DFT results

| Crystal | Symmetry | System | Theory | Remark | Result |
|---|---|---|---|---|---|
| bare Ru(0001) | - | reaction HfCp(OMe)3 → C8H13HfO3* + H* (by C-H scission; HfCp(OMe)3 = (cyclopentadienyl)trimethoxohafnium) at a full inhibitor layer of (dimethylamino)trimethylsilane (bound by SiMe3(NMe2) → SiC5H14N* + ½ H2; 1.9 per nm²), less one molecule per cell,, 1.57 nm² cell | optB88-vdW//r2SCAN+rVV10 | not checked against measurements; an unconfirmed saddle | TS energy relative to separated reactants -1.46 eV; reaction barrier from the adsorbed state 0.61 eV; change in transition-state energy on inhibition, inhibited minus uninhibited, most favourable site on each surface 0.35 eV |
| hydroxyl-covered (0001) face of alpha-Al2O3 bearing 15.3 bridged OH groups per square nanometre | - | N atom (in C9H24HfN3; bonded to 2 C and Hf; one of 3 alike) of the adsorbed product of the step O-H* + Hf(NEtMe)4 → O-Hf(NEtMe)3* + HNEtMe, coverage 0.73 per nm² | PBEsol ΔSCF on r2SCAN+rVV10 geometries | not checked against measurements; the product may have lower forms | change in N 1s binding energy from its value for N bonded to 2 C and one Hf in tetrakis(ethylmethylamido)hafnium(IV) vapour -1.53 eV |
| aqueous conversion of [Fe(CH2N5)(H2O)5]⁺ (octahedral, quintet, ligand bound by 1 ring N) to [Fe(CH2N5)(H2O)4]⁺ (trigonal bipyramidal, quintet, ligand bound by 1 ring N) | - | balanced by liquid water; ligand, in any protonation state: 5-aminotetrazolate | ωB97M-V/SMD//B3LYP-D4 with no outer waters | not checked against measurements | standard Gibbs free energy change at 25 °C 11.5 kJ/mol |
| bulk AlF3 | R-3c | etch reaction AlF3(s) + CH4(g) → AlF2(CH3)(g) + HF(g) | rev-vdW-DF2//r2SCAN+rVV10 | only r2SCAN+rVV10 has a lab check's verdict | overall reaction energy per removed atom 4.50 eV |
| aqueous conversion of [FeF2(OH)(H2O)3]⁻ (octahedral, quintet) to [FeF2(OH)(H2O)]⁻ (tetrahedral, quintet) | - | balanced by liquid water | ωB97M-V/SMD//B3LYP-D4 with 12 explicit outer waters and a learned potential's vibrations | not checked against measurements; unsure by about 10 kJ/mol | standard Gibbs free energy change at 25 °C 28.0 kJ/mol |
| (bis(trimethylsilyl)amido)diethylindium adsorbed on α-cristobalite SiO2(101) with 4.9 single silanols per nm² | - | coverage 0.61 per nm², intact | HSE06-D3//r2SCAN+rVV10 | the same calculation in r2SCAN+rVV10 missed its lab check | adsorption energy E_ads (negative = exothermic) -1.27 eV |
| amorphous indium-zinc oxide (1:3 In:Zn) | - | In atom (neighbours O at 2.04, 2.07, 2.08 and 2.10 Å; nearest metal Zn at 3.10 Å; 2.45 Å from the defect) at an O vacancy (charge +1; the missing O was bonded to 2 In and 2 Zn; nearest metals Zn at 1.8 Å, Zn at 2.3 Å, In at 2.4 Å, In at 2.6 Å and Zn at 2.8 Å) | LAK on r2SCAN geometries | a learned potential made the glass; it may ionize in a larger cell; this form is never the stable one in HSE06 | s contribution to the local spin moment in the PAW sphere 0.004 electrons; p-orbital spin population in the atom's PAW sphere -0.001 electrons; d-orbital spin population in the atom's PAW sphere 0.002 electrons |
| TiO2 termination of the clean tetragonal SrTiO3(001) surface | - | etch step *Ti + *OH + HF(g) → *Ti-F + H2O(g) (HF turning OH into H2O, with its F going to Ti; once the site has reacted with 1 HF), 1.21 nm² cell | rev-vdW-DF2//r2SCAN+rVV10 | not checked against measurements | adsorption energy E_ads prior to reaction, with negative values for exothermic adsorption -0.87 eV; overall reaction energy, separated reactants to separated products -0.54 eV; reaction energy before product desorption, relative to the separated reactants -0.97 eV; desorption energy of the product molecule 0.43 eV |
| the aqueous cleavage of the Ge-Ge bond of Ge(GeH3)2F-GeH3 (a cluster model of germanium) by OH⁻ | - | 3 further explicit waters, etchant at 1 mol/L | r2SCAN-D4/SMD//B3LYP-D4 | this method missed its lab check | reactant-complex free energy at 25 °C, referenced to the free reactants 23.9 kJ/mol; ΔG of the product complex vs. separated reactants (25 °C) 10.4 kJ/mol |
| SiF3N(CH3)2* → N(CH3)2* + SiF3* on Si-terminated tetragonal WSi2(112) | - | - | optB88-vdW//rev-vdW-DF2 | not checked against measurements | ΔE of reaction with adsorbates at infinite separation -0.69 eV |
| zinc-blende GaAs | F-43m | interstitial H, charge 0, spin 1/2, about C3v symmetry, nucleus: Ga with 1 H at 1.68 Å and 3 As at 2.43 Å, 3.39 Å from the atom with the most spin | r2SCAN on HSE06 geometries | this charge is never the stable one | site spin magnetisation (Voronoi-cell integration) 0.130 electrons |
| phosphosilicate glass (P/Si molar ratio 0.125, simulated as Si32P4O74) | - | reaction Si-O + NH3 → Si-NH2 + H-O of one molecule with one Si-O bond, mean over 3 typical bonds | PBE0-D3(BJ) on r2SCAN+rVV10 geometries | the same calculation in r2SCAN+rVV10 missed its lab check on reaction energies; the glass is a bond-switching model; at some sites the attacked bond doesn't fully break | energy of reaction from the separated gas molecule and glass, negative when energetically favored 0.81 eV |